Calculated properties

When a surface Ga atom (bonded to 3 N, and to O of the adsorbate; level with the adsorbate-free surface's top heavy atom; Ga-N 1.87 to 1.95 Å, Ga-adsorbate O 2.16 Å) beside intact adsorbed CO2 on clean GaN(101̄0) (surface coverage 1.01 nm⁻²) is calculated with r2SCAN on r2SCAN+rVV10 geometries, the Ga Bader charge (ground state) is 1.66 e and the Bader charge on Ga in the core-hole state, including the charge of the hole is 1.94 e.
We ran r²SCAN on an In atom (with a share of the trapped electrons; neighbours O at 2.16, 2.18, 2.22, 2.33 and 2.50 Å; nearest metal In at 2.90 Å; 1.94 Å from the defect) at an O vacancy (charge 0; the missing O was bonded to 3 In; nearest metals In at 1.9 Å, In at 1.9 Å, In at 2.5 Å, In at 3.0 Å and Ga at 3.4 Å) in In-Ga-Zn oxide (amorphous, 3:2:1 metal atomic ratio) (remark: not checked against measurements; a learned potential made the glass; with the core hole its sign may differ) and found that its In 1s BE shift (initial state only) vs. mean In BE of the defect-free film is 0.24 eV and its In 1s BE shift (initial state only, same atom, defective minus pristine) is 0.40 eV.
When Ta-doped α-Ga₂O₃ (R-3c) with 3.12% of the Ga sites substituted (1.3×10²¹ cm⁻³) (periodic array of neutral dopants, undoped r2SCAN lattice, site symmetry 1, no SOC) is calculated with TASK on r2SCAN geometries (remark: not checked against measurements; another form is close in energy, and other methods may prefer it; dopant states pin the Fermi level, so the carrier count is an estimate), the EF − EC is 0.876 eV.
We ran r²SCAN on interstitial Au in zinc-blende GaAs [F-43m] (in its lowest form at each charge) and found that its relaxation volume in charge state +1 with the Fermi level at the valence band maximum is 23.3 Å^3, its relaxation volume ΔV_rel of the +1 charge state, Fermi energy at the conduction band edge is 41.1 Å^3, its biaxial strain coefficient of the formation energy ((001) plane, tensile strain positive) in charge state +1, Fermi energy at the valence-band maximum is -121 meV/%, its strain derivative of the defect formation energy for uniaxial stress along [110] (tensile strain positive), charge state +1, EF at the VBM, minimum over defect orientations is -67 meV/% and its strain coefficient of the formation energy (tension positive) for uniaxial loading along [110] with free lateral relaxation, most positive over orientations, charge +1, Fermi level at EV is -52 meV/%.
We ran HSE06 on O-site F in amorphous In-Ga mixed oxide ([In]:[Ga] = 1:5) (average over sites) (remark: a learned potential made the glass; not checked against measurements) and found that its Fermi level, counted upwards from the conduction band minimum, at which the ion takes two electrons and parts into a neutral O vacancy and a distant ion (charge +1) is 0.39 eV.
We ran r2SCAN (VASP) on interstitial helium atom at an I₂-type stacking fault on (0001) in cadmium selenide [P6₃mc] (in the q = 0 charge state) (remark: not checked against measurements) and found that its segregation energy for the most stable site in the planar fault, with negative values meaning binding is 0.105 eV.
We ran harmonic transition-state theory on rev-vdW-DF2 on the surface reaction NiCl₂(ads) + Si(CH₃)₃(ads) → NiCl(ads) + SiCl(CH₃)₃(ads) on Ni(111) (remark: this method missed its lab check on barriers; only an estimate, as no saddle converged) and found that its log10 of the forward rate constant in site⁻¹ s⁻¹ at 200 °C and unit coverages is -5.0, its log10 of the forward rate constant in site⁻¹ s⁻¹ at 300 °C and unit coverages is -2.0, its log10 of the forward rate constant in site⁻¹ s⁻¹ at 400 °C and unit coverages is 0.0 and its log10 kb (s⁻¹ per site, unit coverages) at 300 °C is 5.6.
We ran ωB97M-V/SMD//B3LYP-D4 on TS3 for Ga–P cleavage by HF in the GaP cluster model Ga(OH)₂(H₂O)-PH₂ in aqueous solution (no further explicit waters, etchant at 1 mol/L, a path on which the metal first binds the new group; at this point: Ga-P breaks) and found that its bond order (Wiberg) of the Ga–P linkage to the departing fragment is 0.05, its IAO atomic charge at the Ga centre is 1.43 e and its IAO charge on the leaving P is 0.05 e.
We ran r2SCAN+rVV10 + harmonic transition-state theory on rescaled rev-vdW-DF2 geometries and vibrations on migration of the P atom deeper into ZrSi₂ at its Si-terminated (021) surface (axis convention c < a < b, 1.6 atoms/nm² of P, most stable adsorption site to most stable site at depth ≤ 2.58 Å) (remark: not checked against measurements; rough, as the saddle is mainly a motion of other atoms; the saddle leads to a state with a displaced host atom) and found that its base-10 logarithm of the rate constant in s⁻¹ at 200 °C is -33.0, its base-10 logarithm of the rate constant in s⁻¹ at 300 °C is -25.1 and its base-10 logarithm of the rate constant in s⁻¹ at 400 °C is -19.5.
We ran rev-vdW-DF2 with spin-orbit coupling on monolayer H-MoTe2 on a polar monolayer of CuGaP2Se6 (√3×√3 on 1×1 cells, rotated by 30°, the polar layer strained to fit, the polar layer's dipole towards H-MoTe2, which lies on its side with the Cu) (remark: not checked against measurements; the polarity is only the starting one, as the polar layer doesn't keep both) and found that its valence band offset (H-MoTe2's edge minus the polar layer's) is 0.011 eV, its valence band edge of H-MoTe2 relative to the vacuum below the polar layer is -4.944 eV, its conduction band offset (H-MoTe2's edge minus the polar layer's) is 0.462 eV and its conduction band edge of H-MoTe2 relative to the vacuum below the polar layer is -3.916 eV.
When an In atom (bonded to 5 O; 2.95 Å from the defect) at an O vacancy holding two H (charge +2; as one H on metal and a hydroxyl; the missing O was bonded to 3 In and 1 Zn; nearest metals Zn at 1.7 Å, In at 2.0 Å, In at 2.6 Å, In at 3.0 Å and In at 3.6 Å) in indium zinc oxide (amorphous, 1 In per 3 Zn) is calculated with LAK on r2SCAN geometries (remark: such values missed their lab check, which had only other elements; a learned potential made the glass), the ¹¹⁵In nuclear quadrupole coupling constant (C_Q) is -278 MHz.
We ran PBE0-D3(BJ) on r2SCAN+rVV10 geometries on the reaction Zn-O + NH3 → Zn-NH2 + H-O of one molecule with one Zn-O bond in amorphous ZnSnO3 (at one 1.92 Å bond picked for a low transition state, with the attacked Zn bonded to 4 O, and the leaving O to 2 Zn and 1 Sn at angles of 123° and 125° to the bond) (remark: a learned potential made the glass; the attacked bond doesn't fully break) and found that its theoretical E_LUMO − E_HOMO at Γ for the TS cell is 3.07 eV and its theoretical Eg(Γ) of the product cell is 3.04 eV.
We ran HSE06 on an O vacancy in amorphous In-Sn-Zn oxide (In:Sn:Zn = 1:1:1) (mean over sites, Fermi level at the conduction band minimum, against ½O2) (remark: a learned potential made the glass; not checked against measurements) and found that its E^f (q = +2) is 2.43 eV.
When the etch step (*O)3Si(NH2) + H2O(g) → (*O)3Si(OH) + NH3(g) (H2O replacing NH2) on α-cristobalite SiO₂ (101) slab, NH₂ coverage 4.9 nm⁻² (A_cell = 1.63 nm²) is calculated with HSE06-D3(BJ)//r2SCAN+rVV10 with a CCSD(T) cluster correction (remark: not checked against measurements; a better way to the gas may need less; the surface is metastable, as it has a lower form), the E_des of the gaseous product is 0.26 eV.
When CH₃CH(CH₃)OH(ads) → CH₃CH(CH₂)OH(ads) + H(ads) on Ru(0001) with 0.6 nm⁻² of preadsorbed para-cymene (1.59 nm² cell, cymene: p-cymene) is calculated with rev-vdW-DF2 (remark: this method missed its lab check on clean surfaces' barriers; the clean surface's cell may differ in width), the transition-state energy relative to that on the clean surface, both referenced to the gas phase is 0.16 eV.
We ran RPBE//rev-vdW-DF2 on the decomposition of HCN* to CN* + H* on the Al/Ir termination of IrAl(110) in the presence of preadsorbed aluminum (15.6 atoms/nm²) (slab cell with a surface area of 1.02 nm²) (remark: not checked against measurements; the surface itself rearranges) and found that its ΔE of reaction with adsorbates at infinite separation is 0.18 eV.